DFT results

- TiSn2TaS8, neutral S vacancy (next to 2 Sn and 1 Ti) in a sheet, 36-atom cell: HISS+SOC workfunction 5.79 eV
- Ti3Nb2W2N7 in P3m1, Pb substituting for W (site 2 of 2), 25% Pb: r²SCAN cell length a 2.921 Å, c 20.25 Å, volume change per atom 5.272 %